First-principles data

Within DD-r2SCAN, a molybdenum substitutional (MoC) in cubic carbon [#227] (lowest formation energy configuration for each q) is found to have a min eig(Pij), elastic dipole tensor, q = -1, EF − E_VBM = 0 (positive for expansion) of 40.1 eV, a middle eigenvalue of the elastic dipole tensor, charge state -1, EF at the valence band maximum (positive for lattice expansion) of 40.1 eV and a most positive principal value of the elastic dipole tensor for charge state -1, Fermi level pinned at the VBM (positive for an expansive defect) of 47.3 eV.

GeH4 adsorbed on the hydroxylated (10-10) surface of wurtzite ZnO carrying 3.0 terminal OH, 3.0 bridging OH and 3.0 H2O per nm² (coverage 0.75 × 10¹⁴ cm⁻², molecular state) was studied in r2SCAN+rVV10, where its d_min(H_ads···Zn_surf), nonbonded equals 2.89 Å and its largest change in Ge-H bond length on adsorption equals 0.006 Å.

Within r2SCAN+rVV10, the ligand transfer O* + BF3 → O-BF2* + F*, which hands F to a top Y atom (originally bonded to 5 O) on pristine bixbyite Y2O3(111) surface (surface area of 1.94 nm² per cell) (remark: not checked against measurements; the ligand ends on another atom) is found to have an energy of the product relative to the separated reactants of -2.95 eV.

Within LAK on r2SCAN geometries, an In atom (bonded to 6 O; 3.78 Å from the defect) at interstitial H (charge +1; as a hydroxyl; nearest metals In at 2.4 Å, Ga at 2.4 Å, Ga at 2.5 Å, In at 2.6 Å and In at 3.8 Å) in amorphous In-Ga oxide (In:Ga = 1:1) (remark: such values missed their lab check, which had only other elements; a learned potential made the glass) is found to have a quadrupole coupling constant C_Q of ¹¹⁵In of -230 MHz.

the gas-phase dissociative ionization e⁻ + W(CO)4(NMe3) → W(CO)4⁺ + NMe3 + 2 e⁻ was studied in r2SCAN-D4//ωB97X-D3(BJ) (remark: not checked against measurements), where its thermochemical threshold Eth(0 K) equals 10.12 eV.

Within rev-vdW-DF2//r2SCAN+rVV10, the reaction Si-H* + Ta(OEt)5 → Si-Ta(OEt)4* + EtOH (ligand exchange on a hydrogen-ended surface) on Si(100)-(2×1), with one H on each dimer atom (1.18 nm² cell) (remark: not checked against measurements) is found to have a pre-reaction adsorption energy (negative = energetically favorable) of -0.82 eV, a reaction energy from separated reactants to separated products of 0.32 eV, a net energy change for adsorption plus surface reaction, starting from separated reactants and excluding product desorption of -0.17 eV and a desorption energy of the gas-phase product of 0.49 eV.

Within r2SCAN, F_O in amorphous In-Ga-Zn-O (In:Ga:Zn = 1:3:2) (O site originally coordinated by Ga (1.85 Å) and two In (2.09 and 2.09 Å)) (remark: a learned potential made the glass; not checked against measurements; one site in one model) is found to have a Fermi level, counted upwards from the conduction band minimum, at which the ion takes two electrons and parts into a neutral O vacancy and a distant ion (charge +1) of 0.48 eV.

Within B3LYP-D4/C-PCM, the first intermediate in the aqueous cleavage of the Si-O bond of Si(CH3)(OH)2-OSi(OH)3 (a cluster model of a low-k organosilicate) by HF with HCl (3 further explicit waters, etchant at 1 mol/L, its parts already together, associative path; at this point: adduct) is found to have an internuclear distance of the scissile Si–O bond to the leaving group of 1.647 Å, a Si–F distance to the incoming group of 1.748 Å and an angle θ between the newly formed bond and the bond to the leaving group (LG) of 93 degrees.

Within rev-vdW-DF2, the band of the N-H stretch of hydrogen-bonded NH2 bonded to Hf and Si (one mode per cell) at the reacting site before the step N-HfCl3* + N2H4 → N-HfCl2(NHNH2)* + HCl (earlier: HfCl4 binds at N-H and loses Cl as HCl) on β-Si3N4(0001) with 6.0 NH2/nm² and 6.0 NH/nm² (in-plane cell area of 1.5 nm²) is found to have a mean length of the bonds involved in the stretch of 1.036 Å.

Within HSE06 on r2SCAN geometries, an O atom (bonded to 1 In and 2 Ga; 3.25 Å from the defect) at interstitial H (charge -1; as H on metal; nearest metals In at 1.8 Å, In at 2.0 Å, In at 3.0 Å, In at 3.4 Å and Ga at 3.5 Å) in a-InGaO (In:Ga = 2:1) (remark: such values missed their lab check; a learned potential made the glass; usually not the lowest form at this charge; includes a lasting rearrangement of the glass) is found to have a ¹⁷O quadrupole coupling C_Q (eQV_zz/h) of 5.32 MHz.

Within HSE06 on r2SCAN geometries, an In atom (with a share of the trapped electrons; neighbours O at 2.18, 2.19 and 2.36 Å; nearest metal Zn at 3.01 Å; 2.35 Å from the defect) at an O vacancy holding one H (charge -1; as H on metal; the missing O was bonded to 4 In; nearest metals In at 1.9 Å, In at 2.1 Å, In at 2.4 Å, In at 2.9 Å and Ga at 3.5 Å) in amorphous In-Ga-Zn oxide (In:Ga:Zn = 3:2:1) (remark: such values missed their lab check, which had only other elements; a learned potential made the glass; it may ionize in a larger cell; metals trap two of the electrons, and in HSE06 such forms are almost never as stable as charge +1) is found to have a quadrupole coupling constant C_Q of ¹¹⁵In of -304 MHz and an asymmetry parameter of the nuclear quadrupole interaction of 0.60.

the gas-phase dissociative ionization e⁻ + TiCp(OH)2 → Ti(OH)2 + Cp⁺ + 2 e⁻ was studied in CCSD(T)//ωB97X-D3(BJ) (remark: not checked against measurements), where its thermochemical threshold Eth(0 K) equals 12.62 eV.

Within r2SCAN with half a core hole, an O atom (neighbours Ga at 1.78 Å (which has 3 O), Zn at 1.94 Å (4 O), Zn at 2.05 Å (4 O); 2.56 Å from the defect) at an O vacancy (charge +2; the missing O was bonded to 1 Ga and 2 Zn; nearest metals Zn at 2.1 Å, Zn at 2.1 Å, Ga at 2.5 Å, Zn at 2.9 Å and Zn at 3.3 Å) in a-GaZnO (Ga:Zn = 1:2) (1 eV broadening applied, energy calibrant: measured ZnO peak) (remark: such values missed their lab check; a learned potential made the glass; includes a lasting rearrangement of the glass) is found to have an O K-edge absorption onset at a cross section of 0.25 Mb of 531.68 eV, a normalized first moment of the O K-edge XAS spectrum over 528–548 eV of 538.69 eV, an O K-edge XAS peak position (1st of 4 peaks) of 533.2 eV, an O K-edge XAS peak position (peak 2 of 4) of 535.3 eV, an oxygen K-edge NEXAFS peak position (3rd peak out of 4) of 540.0 eV and an oxygen K-edge absorption peak energy (4th of 4 peaks) of 544.2 eV.

Within HSE06 ΔSCF on r2SCAN geometries, Ba on Hf's site next to Si on Hf's site in monoclinic HfO2 [P21/c] (charge -2, atom: Ba with 9 O at 2.38 to 3.36 Å, part of the defect) (remark: such values missed their lab check, which had only other elements) is found to have a Ba 3d core-level shift with respect to Ba_Hf in the -2 charge state of 0.55 eV.

Within B2GP-PLYP-D3(BJ)//ωB97X-D3(BJ), the gas-phase dissociative ionization e⁻ + BMe3(thf) → BMe3⁺ + THF + 2 e⁻ (thf: tetrahydrofuran) (remark: not checked against measurements) is found to have a thermochemical threshold Eth(0 K) of 10.08 eV.

An O atom (bonded to 4 Zn; 2.82 Å from the defect) at an O vacancy holding one H (charge -1; as H on metal; the missing O was bonded to 4 Zn; nearest metals Zn at 1.6 Å, Zn at 1.8 Å, Zn at 1.8 Å, Zn at 2.5 Å and Zn at 3.4 Å) in a-GaZnO (Ga:Zn = 1:5) was studied in r2SCAN (remark: such values missed their lab check; a learned potential made the glass; metals trap two of the electrons, and in HSE06 such forms are almost never as stable as charge +1), where its ¹⁷O quadrupole coupling C_Q (eQV_zz/h) equals -3.04 MHz and its asymmetry parameter of the nuclear quadrupole interaction equals 0.64.

The reaction N-H* + Hf(NMe2)4 → N-Hf(NMe2)3* + HNMe2 (first ligand exchange) on TaN(0001) (θ phase), NH-terminated with every next-layer N site filled by NH (A = 0.89 nm² per surface cell) was studied in r2SCAN+rVV10 (remark: crowded by its periodic images; its electronic state is in doubt), where its R(H-N) in the transition-state geometry, new bond equals 1.38 Å, its R(Hf-N) in the transition-state geometry, new bond equals 3.50 Å, its TS bond length of the N–H bond that is cleaved equals 1.18 Å, its TS bond length of the Hf–N bond that is cleaved equals 2.30 Å and its lower bound on the TS imaginary frequency equals 491 1/cm.

Al3 cluster adsorbed on clean RuO2(110) (most stable configuration found, no reaction with the surface) was studied in r2SCAN+rVV10 (remark: this method missed its lab check; rests on an intact structure that is metastable against reacting with the surface; the slab's magnetism may be an artefact), where its cluster binding energy per atom vs. separated adatoms on the surface (positive = bound) equals -0.04 eV, its adatom detachment energy (one atom, final state an isolated adatom) equals -0.77 eV, its formation energy per atom relative to the bulk metal equals -1.17 eV and its per-atom atomization energy of the supported cluster, to free atoms and the bare surface equals 4.90 eV.

The ligand transfer F* + B(CH3)3 → CH3* + BF(CH3)2, which hands CH3 to a top Al atom (originally bonded to 4 F and 2 O) on AlOF (amorphous) (surface area of 1.39 nm² per cell) was studied in transition-state theory on r2SCAN+rVV10 (remark: this method missed its lab check on barriers; one site of one small amorphous model; the starting site has a lower form), where its log10 of the rate constant (s⁻¹) from the adsorbed state at 150 °C equals -5.5, its log10 of the rate constant (s⁻¹) from the adsorbed state at 250 °C equals -2.2 and its log10 of the rate constant (s⁻¹) from the adsorbed state at 350 °C equals 0.1.

Within PBEsol, the band of the Si-O stretch of OH bonded to Si (2 modes per cell) at the reacting site before the step Hf-O-H* + SiCl4 → Hf-O-SiCl3* + HCl (earlier: HfCl4 binds at O-H and loses Cl as HCl, then H2O replaces the grafted group's Cl with OH, releasing HCl (three times)) on SiO2(101) (α-cristobalite, 4.9 single silanols/nm²) (in-plane cell area of 1.6 nm²) (remark: not checked against measurements; rough, from few k-points) is found to have an in-plane IR intensity per cell (x + y) of 180 km/mol.

Within B3LYP-D4/C-PCM, the fifth transition state in the aqueous cleavage of the Si-O bond of SiF3-OSi(OH)3 (a cluster model of SiO2) by OH⁻ (6 further explicit waters, etchant at 1 mol/L, associative path; at this point: H transfer) is found to have an internuclear distance of the scissile Si–O bond to the leaving group of 1.907 Å and a magnitude of the unstable-mode frequency of 624 1/cm.

Within harmonic transition-state theory on r2SCAN+rVV10//rev-vdW-DF2, the reaction Pt(acac)2* + O* → Pt(CH3C(O)CHC(CH2)O)(acac)* + OH* on Pt(111) (acac: acetylacetonate) (remark: the same calculation in rev-vdW-DF2 missed its lab check on barriers; the barrier may be too low, as DFT didn't follow the whole path) is found to have a common logarithm of the rate constant of the forward reaction in s⁻¹ per site, at 200 °C and unit coverages of 4.0, a common logarithm of the rate constant of the forward reaction in s⁻¹ per site, at 300 °C and unit coverages of 5.4, a common logarithm of the rate constant of the forward reaction in s⁻¹ per site, at 400 °C and unit coverages of 6.5 and a base-10 logarithm of the per-site reverse rate constant in s⁻¹ at 300 °C and unit coverages of 2.8.

The reaction AlMe2* → AlMe* + Me* (further dissociation; following AlMe3 → AlMe2* + Me*; the grafted Al is bonded to two Ge of the surface) on bare Ge(100), with buckled dimers (p(2×2)) (A = 1.28 nm² per surface cell) was studied in r2SCAN+rVV10, where its ZPE contribution to the activation energy equals -0.02 eV and its zero-point energy correction to the reaction energy equals 0.05 eV.

Within rev-vdW-DF2, the band of the O-H stretch of weakly hydrogen-bonded OH bonded to three Mg (2 modes per cell) at the reacting site after the step O-H* + Hf(NMe2)4 → O-Hf(NMe2)3* + HNMe2 on hydroxylated MgO(111) at a bridging-OH coverage of 13.1 per nm² (in-plane cell area of 0.9 nm²) (remark: the product may have lower forms) is found to have a mean length of the bonds involved in the stretch of 0.965 Å.

Within optB88-vdW on rev-vdW-DF2 geometries, an ordered monolayer of the amine C4H11N (R-NH2 → RNH2*, R = butyl) on pristine Au(111) (5.49 molecules/nm², 2 per cell) (remark: not checked against measurements; noisy by about 0.05 eV; without the herringbone reconstruction) is found to have a substrate workfunction (WF) before SAM deposition of 5.49 eV.

Within r2SCAN on HSE06 geometries, a magnesium–vacancy defect pair (MgTi–VO) in tetragonal STO (charge +1, spin 1/2, on the O site with 4 Sr and 2 Ti at a mean 2.49 Å, about C1 symmetry, nucleus: Ti with 5 O at 1.76 to 1.95 Å, 1.94 Å from the atom with the most spin) (remark: this charge is never the stable one; some of the distortion may be the host's own) is found to have a CQ(⁴⁷Ti) of 44.8 MHz and an atomic spin population (Voronoi partitioning) of -0.035 electrons.

Within HSE06 (partly with r2SCAN force constants) + T-matrix and Boltzmann transport, interstitial Co in zinc-blende BP [F-43m] (charge +1, 2 unpaired electrons, no free-carrier scattering, 1e20 defects/cm³) (remark: the same calculation in r2SCAN missed its lab check on dopants that give free carriers; leaves out scattering by the defect's spin or reorientation; from a small supercell, whose images affect the defect strongly) is found to have a relative reduction in κph (300 K) of 64 % and a defect contribution to the thermal resistivity at room temperature of 3.4 m K/kW.

the reactant complex of the gas-phase protolysis SiF2(OH)2 + H2O → SiF(OH)3 + HF (singlet) was studied in PW6B95-D3(BJ)//ωB97X-D3(BJ) (remark: not checked against measurements), where its 298 K enthalpy referenced to the isolated reactants equals -28.2 kJ mol⁻¹.

Within r2SCAN-D4//ωB97X-D3(BJ), the reactant complex of the gas-phase ligand exchange Ni(tmeda)Cl2 + SiH(CH3)3 → NiH(tmeda)Cl + SiCl(CH3)3 (triplet; tmeda: tetramethylethylenediamine) (remark: not checked against measurements) is found to have a 298 K enthalpy referenced to the isolated reactants of -26.8 kJ mol⁻¹.

Within PBEsol on HSE06 geometries, a carbon–magnesium defect pair (CO–MgZr) in monoclinic zirconium dioxide [#14] (charge 0, spin 1, on the O site with 3 Zr at a mean 2.09 Å, about C1 symmetry, nucleus: O with 3 Zr at 2.03 to 2.13 Å, 2.76 Å from the atom with the most spin) is found to have an isotropic ¹⁷O HFCC of -6.25 MHz, an electron–nuclear dipolar coupling constant T for ¹⁷O (A∥ = A_iso + 2T) of -2.86 MHz and an atomic spin population (Voronoi partitioning) of 0.042 electrons.

Within ωB97X-D3(BJ), the reactant complex of the gas-phase ligand exchange Pt(CH3)2(cod) + Al(C2H5)3 → Pt(C2H5)(CH3)(cod) + Al(C2H5)2(CH3) (singlet; cod: 1,5-cyclooctadiene) is found to have an entropy with respect to the infinitely separated reactants (298 K, 1 bar) of -207.5 J/(mol K), a bond length d_Pt–Al of the additional bond between the two reacting species of 2.77 Å, a Mayer bond order of the additional Pt–Al bond between the two reactants of 0.28 and a q_Hirshfeld (first reactant fragment) of 0.31 e.

P on Si's site at the Si core of the 90° Shockley partial in SiC [F-43m] (Burgers vector 1/6⟨112⟩, line along ⟨110⟩, glide plane (111), core structure: glide set, with the double-period reconstruction, one defect per 12.3 Å of line) was studied in HSE06 on r2SCAN geometries (remark: the same calculation in r2SCAN missed its lab check in Si), where its Eb to the dislocation (q = +1, Eb > 0 attractive) equals 0.68 eV.